Simulation summary

m-ZrO2 (110) slab in vacuum (P21/c, 8 cation layers), with 1 HF taken up on each face per 39 Å² cell
functional: r²SCAN+rVV10
remark: not checked against measurements
cation layer 1–2 spacing (surface layer = 1, avg. of both sides): 1.405 Å
cation layer 2–3 spacing (surface layer = 1, avg. of both sides): 2.191 Å
cation layer 3–4 spacing (surface layer = 1, avg. of both sides): 1.488 Å
cation layer 4–5 spacing (surface layer = 1, avg. of both sides): 2.149 Å

m-Hf0.5Zr0.5O2 (-111) slab in vacuum (P21/c, 6 cation layers), Hf and Zr in alternate planes, 2×1 cell, bare
functional: r²SCAN+rVV10
remark: not checked against measurements
cation layer 1–2 spacing (surface layer = 1, avg. of both sides): 3.163 Å
cation layer 2–3 spacing (surface layer = 1, avg. of both sides): 3.152 Å
cation layer 3–4 spacing (surface layer = 1, avg. of both sides): 3.152 Å

a free-standing (011) film of 7 cation layers cut from antipolar orthorhombic (Pbca) HfO2, indexed on a 10.0 × 5.2 × 5.0 Å cell, bare
functional: r²SCAN+rVV10
remark: not checked against measurements
cation layer 1–2 spacing (surface layer = 1, avg. of both sides): 1.619 Å
cation layer 2–3 spacing (surface layer = 1, avg. of both sides): 1.874 Å
cation layer 3–4 spacing (surface layer = 1, avg. of both sides): 1.812 Å

substrate-free (001) film of beta-Ga2O3 (C2/m) made up of 6 cationic layers, indexed on a 12.2 × 3.0 × 5.8 Å cell, 2×1 cell, with 2 × (O replaced by 2 F) on each face per 37 Å² cell
functional: r²SCAN+rVV10
remark: not checked against measurements
cation layer 1–2 spacing (surface layer = 1, avg. of both sides): 2.716 Å
cation layer 2–3 spacing (surface layer = 1, avg. of both sides): 2.933 Å
cation layer 3–4 spacing (surface layer = 1, avg. of both sides): 2.712 Å

freestanding (100)-oriented film of θ-phase Al2O3 (C2/m, 6 cation layers thick), indexed on a 11.8 × 2.9 × 5.6 Å cell, at -2% biaxial strain, bare
functional: r²SCAN+rVV10
remark: not checked against measurements
cation layer 1–2 spacing (surface layer = 1, avg. of both sides): 2.877 Å
cation layer 2–3 spacing (surface layer = 1, avg. of both sides): 2.934 Å
cation layer 3–4 spacing (surface layer = 1, avg. of both sides): 2.882 Å

suspended 4-cation-layer-thick TiO2 membrane cut parallel to the (101) plane of anatase (I41/amd), 2×1 cell, with 1 H2O taken up on each face per 39 Å² cell
functional: r²SCAN+rVV10
remark: not checked against measurements
cation layer 1–2 spacing (surface layer = 1, avg. of both sides): 3.525 Å
cation layer 2–3 spacing (surface layer = 1, avg. of both sides): 3.497 Å

free-standing fluorite-type CeO2 (Fm-3m) nanosheet with (111) faces and 8 cation layers, bare
functional: r²SCAN+rVV10
remark: not checked against measurements
cation layer 1–2 spacing (surface layer = 1, avg. of both sides): 3.111 Å
cation layer 2–3 spacing (surface layer = 1, avg. of both sides): 3.137 Å
cation layer 3–4 spacing (surface layer = 1, avg. of both sides): 3.136 Å
cation layer 4–5 spacing (surface layer = 1, avg. of both sides): 3.136 Å

unsupported MgO(100) film (NaCl structure, Fm-3m, 8 cation layers), 2×2 cell, with 4 HF taken up on each face per 35 Å² cell
functional: r²SCAN+rVV10
remark: not checked against measurements; it may have no barrier to the lower form; sensitive to the arrangement of H; only metastable
interlayer separation Δz between cation planes 1 and 2 (plane 1 on the higher-vacuum-level side): 2.264 Å
interlayer separation Δz between cation planes 2 and 3 (plane 1 on the higher-vacuum-level side): 2.072 Å
interlayer separation Δz between cation planes 3 and 4 (plane 1 on the higher-vacuum-level side): 2.100 Å
interlayer separation Δz between cation planes 4 and 5 (plane 1 on the higher-vacuum-level side): 2.095 Å
interlayer separation Δz between cation planes 5 and 6 (plane 1 on the higher-vacuum-level side): 2.096 Å
interlayer separation Δz between cation planes 6 and 7 (plane 1 on the higher-vacuum-level side): 2.092 Å